Calculated properties

compound	system	functional	remark	¹⁷O quadrupole coupling constant (C_Q) [MHz]
amorphous In-Ga-Zn oxide (In:Ga:Zn = 3:1:2)	O atom (bonded to 4 Zn at 1.94 to 1.99 Å), defect-free, quenched sample 3	LAK on r2SCAN geometries	such values missed their lab check; a learned potential made the glass; the sign means little, as η is near 1	-0.57